First-principles data

C10H12O2S4W (space group P-1) | r²SCAN+rVV10 | electron band mass 7.30 m_e
Mg$_{30}$CrVO$_{32}$ (space group P4/mmm) | r²SCAN+U | electron band mass 23.00 m_e
GaCrSe$_{3}$ (space group Pnma) | DFT (r2SCAN) | electron band mass 3.20 m_e
Fr$_{2}$KNiF$_{6}$ (space group I4/mmm) | r²SCAN+U | electron band mass 6.70 m_e
Dy2ErN4Sm (space group P2/m, #10) | DFT (r2SCAN) | electron band mass 0.18 m_e
Ca$_{3}$(BO$_{3}$)$_{2}$ (space group P$\bar{1}$) | DFT (r2SCAN) | electron band mass 0.70 m_e
Sm$_{3}$Au$_{3}$Bi$_{4}$ (space group I$\bar{4}$3d) | r²SCAN+rVV10 | electron band mass 0.20 m_e
Rb2K2HgAs2 (space group R-3m) | r²SCAN+rVV10 | electron band mass 0.28 m_e
K$_{5}$AlW$_{6}$O$_{22}$ (space group C2) | DFT (r2SCAN) | electron band mass 3.70 m_e
AcMn$_{3}$Cr$_{4}$O$_{12}$ (space group Im$\bar{3}$) | r²SCAN+U | electron band mass 16.00 m_e
C$_{10}$H$_{18}$O$_{10}$Sr (space group P$\bar{1}$) | r²SCAN+rVV10 | electron band mass 16.00 m_e
C$_{7}$H$_{11}$NOS (space group P$\bar{1}$) | r²SCAN+rVV10 | electron band mass 3.60 m_e